Computed values

monoclinic N in C2/c, #15, under 8 GPa / r2SCAN+D3(BJ) / lowest optical phonon at the zone centre (negative if imaginary): 128.6 cm⁻¹
tetragonal Cu3Zn in P4/mmm, #123 / HSE12 / density of states within about 0.2 eV of the Fermi level: 0.219 states/eV per atom / mean Fermi velocity: 12.93 10⁵ m/s